We ran LDA on Cu$_{4}$SiGeSe$_{6}$ (Cm, monoclinic) (remark: doubtful: it includes the strain energy of another functional's geometry) and found that its energy of mixing ΔE$_{mix}$ (reference states: Cu$_{2}$GeSe$_{3}$ and Cu$_{2}$SiSe$_{3}$, both in space group Imm2) is -0.950 meV atom⁻¹.